compound & case & method & remark & mean Born effective charge of O along a [e] & mean Born effective charge of O along b [e] & mean Born effective charge of O along c [e] \\
\hline
CaTiO$_3$ perovskite & (111) film, -2% epitaxial strain, P21/c structure, pseudocubic cell with a ≤ b ≤ c & PBEsol on r2SCAN+rVV10 geometries & not checked against measurements & -3.15 & -3.12 & -3.12 \\
anatase cell of 8 TiO$_2$ units in which lead replaces 1 of the titanium atoms and 1 oxygen atom is missing & minimum-energy configuration among those tried, stress σ = 0, SG Cm, ideal anatase axes a ≤ b & PBEsol on r2SCAN+rVV10 geometries & not checked against measurements; the anatase cell is partly reconstructed & -3.09 & -2.68 & -2.74 \\